DFT results

optB88-vdW//rev-vdW-DF2 gives the reaction RhCl3* → RhCl2* + Cl* on Si-terminated MnP-type RhSi(011) (axes b < a < c) precovered with 12.6 Si per nm² (1.58 nm² cell) (remark: the same calculation in rev-vdW-DF2 missed its lab check on clean surfaces' barriers; the surface itself rearranges; the layer rearranges into a higher form than its reference, and a lower one may exist; the search may have missed a lower arrangement of the layer; only an estimate, as no saddle converged; the clean surface's value is doubtful) a transition-state energy relative to that on the clean surface, both referenced to the gas phase of -1.15 eV.